[GFN1-xTB (tight binding)] copper, ε_biax = +1.5% in the (001) plane: strain energy = 0.743 meV/atom, avg. in-plane stress (+ = tension) = 0.544 GPa
[GGA-PBEsol] hexagonal La2O3 (P-3m1), +0.5% uniaxial strain along [11-20]: strain energy = 0.110 meV/atom, uniaxial stress σ (positive in tension) = 0.467 GPa